Calculated properties

When PdPtHgTe<sub>3</sub> in No. 12 is calculated with optB88-vdW, the D(E) averaged from about 0.4 eV below to about 0.4 eV above E<sub>F</sub> is 0.305 states/eV per atom and the mixing energy relative to Pt<sub>2</sub>HgTe<sub>3</sub> and Pd<sub>2</sub>HgTe<sub>3</sub> in the P-3m1 structure is 3.146 meV/atom.